Calculated properties

According to r²SCAN+rVV10, SiMe3(OH) adsorbed on bare Ir(111) (coverage 0.98 per nm², intact) (remark: this method missed its lab check) has an adsorption energy, negative when adsorption is favourable of -1.01 eV.
According to HSE06 on r²SCAN geometries, the (110) antiphase boundary in BAs (space group F-43m) (offset in-plane from the ideal structure, free-hole density nh = 2×10²⁰/cm³) (remark: not checked against measurements; the cell has little or no gap) has a planar fault energy of 329 mJ/m².
At the RPBE//rev-vdW-DF2 level, F-covered C54-TiSi2(111) surface with Si termination (atomic F adlayer) (simulation cell of 1.36 nm² in the surface plane) (remark: not checked against measurements; the surface itself rearranges; lies above a mixture of thinner and denser layers in rev-vdW-DF2) shows a mean formation energy per adsorbate at 2.2 per nm², against F2(g) of -3.69 eV.
According to r2SCAN, Au_Rh in Rh (remark: the same calculation in PBEsol missed its lab check) has an isotropic elastic dipole (positive for lattice expansion) of 6.3 eV.
At the r²SCAN ΔSCF on r²SCAN+rVV10 geometries level, a surface O atom (bonded to 4 Zr; 2.6 Å below the surface's top heavy atom; one of 6 alike) of hydroxylated m-ZrO2(-111) slab with 4.5 bridge-bonded OH per nm² of surface (remark: its lab check passed, but had no case like this) shows an O 1s binding energy (referenced to the vacuum level, calibrated to one measured line) of 534.58 eV, a ΔBE(O 1s) vs. the substrate peak of -0.08 eV, an O 1s XPS shift due to initial-state effects, measured from the substrate's own peak of -0.10 eV and a final-state relaxation term in BE(O 1s) − BE(substrate O 1s) of 0.02 eV.
According to HSE06 on r²SCAN+rVV10 geometries, wurtzite AlN with B on 4.17% of the cation sites ((0001) film at +1% biaxial strain, one quasi-random Al46B2N48 cell, uniform polarization reversal through the layered hexagonal structure) (remark: not checked against measurements) has a polarisation switching barrier of 355.1 meV per formula unit.
According to HSE06, B4-type AlN with 25% of its cation sites occupied by Y, columnar dopant ordering along the c axis (Al36Y12N48 periodic cell, no epitaxial constraint, relaxed lattice, free of domain walls) (remark: the same calculation in r2SCAN+rVV10 missed its lab check) has a piezoelectric charge constant d33 of 9.9 pm/V, a piezoelectric charge constant d31 of -4.2 pm/V, a piezoelectric charge constant d15 of -4.5 pm/V and an effective thin-film piezoelectric constant d33,f, clamped in plane, along c of 6.65 pm/V.
According to DD-RSH-CAM, H_Te in 2H-MoTe2 (space group P63/mmc) (remark: this method missed its lab check) has an E(+1/0) - E_VBM of 0.21 eV, an E_CBM - E(+1/0) of 0.93 eV, an E(0/-1) - E_VBM of 0.66 eV and an E_CBM - E(0/-1) of 0.48 eV.